alpha-arsenic telluride (#12), selenium atom occupying a tellurium lattice site (Se_Te), at the 4i position with 3 As nearest neighbours at 2.80 Å on average; r2SCAN+rVV10; distance from the Se atom to its nearest neighbour, As (charge 0) 2.53 Å; displacement of the Se atom from the lattice site (charge 0) 0.23 Å